* aluminum tungsten oxide AlWO4 (C2/m, #12): r²SCAN computed band gap Eg 0.72 eV
* cadmium tin bromide CdSn2Br6 (R-3m, #166): HSE computed smallest direct gap 2.79 eV